First-principles data

- Hg3S2Te (P3m1), Mn substituting for Hg (next to 3 S and 1 Te), 1 in 12: DFT-HSE06 (remark: doubtful: the moment doesn't fit the electron count, so bands are partly filled on this k-mesh) computed electronic gap between occupied and empty levels 0.000 eV, total spin moment per cell 4.5 Bohr magnetons, largest atomic spin magnetic moment 4.356 Bohr magnetons
- SrHfSb₂Te₂ (P4mm, no. 99): DFT-PBE computed electronic gap between occupied and empty levels 0.000 eV
- InGaAlSb₃ (Pmm2, no. 25), Sb-site Si (Si(Sb)) (site 4 of 6), site fraction 1/12: DFT (LDA) computed electronic gap between occupied and empty levels 0.000 eV
- ordered GaTe₀.₂₅Se₀.₅S₀.₂₅ (P3m1, no. 156), Se-site P (P(Se)) (site 1 of 2), site fraction 1/8: r²SCAN+D3(BJ) computed electronic gap between occupied and empty levels 0.000 eV
- ordered Sn₀.₅Ge₁.₅SiN₄ (Pm, no. 6), neutral vacant N site (Va(N)) (site 8 of 8), 28-atom host supercell: DFT-r2SCAN computed electronic gap between occupied and empty levels 0.000 eV
- Co₃IrSi₄ (R3, no. 146): DFT-PBE computed electronic gap between occupied and empty levels 0.000 eV
- ordered Si₀.₅Ge₀.₅ (P2₁/m, no. 11), Ge-site Bi (Bi(Ge)) (next to 3 Ge and 1 Si), +2% biaxial strain in the (001) plane (cubic {110}), 1 in 16 substituted: DFT (LDA) computed electronic gap between occupied and empty levels 0.000 eV, computed largest gap near EF 0.228 eV; vs expt.: Si0.5Ge0.5 (alloy, amorphous): optical gap 1.43 eV (film, hydrogenated a-Si,Ge:H, about 50 at.% Ge, magnetron sputtered, Tauc plot)
- ordered InP₀.₂₅As₀.₇₅ (Amm2, no. 38), neutral vacant In site (Va(In)) (next to 4 As), 32-atom host supercell: DFT-PBEsol computed electronic gap between occupied and empty levels 0.000 eV
- ordered Ge₀.₈₇₅Sn₀.₁₂₅ (Pmn2₁, no. 31), neutral vacant Ge site (Va(Ge)) (site 1 of 7), 32-atom host supercell: DFT-PBEsol computed electronic gap between occupied and empty levels 0.000 eV
- C, F substituting for C in a sheet, 1 in 32: HSE06+D3(BJ) computed electronic gap between occupied and empty levels 0.000 eV
- Ga4Te3S (P1), Fe substituting for Ga (site 4 of 4), 1 in 16: DFT-PBEsol (remark: doubtful: the moment doesn't fit the electron count, so bands are partly filled on this k-mesh) computed electronic gap between occupied and empty levels 0.000 eV
- InAs (I-4m2), under -1.5% of biaxial strain in the (001) plane: DFT-r2SCAN computed electronic gap between occupied and empty levels 0.102 eV
- CdMg3O4 (P-4m2), Cu substituting for Mg (site 2 of 2), 1 in 12: DFT-PBEsol computed electronic gap between occupied and empty levels 0.140 eV
- GeSi₂ (Cm, no. 8), neutral vacant Si site (Va(Si)) (site 8 of 8), 36-atom host supercell: DFT-PBEsol computed electronic gap between occupied and empty levels 0.000 eV
- Sr₃P₄ (Cc, no. 9), P-site Si (Si(P)) (8-fold site), site fraction 1/16: DFT-PBEsol computed electronic gap between occupied and empty levels 0.000 eV
- ordered Ga₀.₄Al₀.₆P (Cm, no. 8), Al-site Zn (Zn(Al)) (site 1 of 3), 16.7% Zn substitution: DFT-r2SCAN computed electronic gap between occupied and empty levels 0.000 eV
- BiSbSeTe₂ (P2₁/m, no. 11), Te-site As (As(Te)) (next to 2 Bi and 1 Sb), 25% As substitution: PBE+D3 computed electronic gap between occupied and empty levels 0.000 eV
- Mo3InTe3 (P63/m): r²SCAN+rVV10 computed electronic gap between occupied and empty levels 0.000 eV
- 2H-CrSe₂, neutral vacant Se site (Va(Se)), biaxially strained by +1% in the (0001) plane, cell of 24 atoms: DFT (LDA) (remark: doubtful) computed electronic gap between occupied and empty levels 0.000 eV
- Bi3Te2Se (P3m1), neutral Bi vacancy (site 2 of 6), 36-atom cell: revPBE+D3(BJ) computed electronic gap between occupied and empty levels 0.000 eV
- MoSSe (P6₃mc, no. 186), S-site N (N(S)), site fraction 1/8: LAK computed electronic gap between occupied and empty levels 0.000 eV
- ordered Ga₂.₅Al₀.₅N₂As (P3m1, no. 156), N-site O (O(N)) (site 2 of 4), site fraction 1/12: WC computed electronic gap between occupied and empty levels 0.000 eV
- ice VIII (H₂O), O-site N (N(O)), 25% N substitution: PBE0@PBE computed electronic gap between occupied and empty levels 4.657 eV, total spin moment per cell 1 Bohr magnetons, largest atomic spin magnetic moment 0.315 Bohr magnetons
- ordered In₀.₅Ga₀.₅Se₀.₅Te₀.₅ (P6̄m2, no. 187): PBEsol+D3(BJ) computed electronic gap between occupied and empty levels 0.000 eV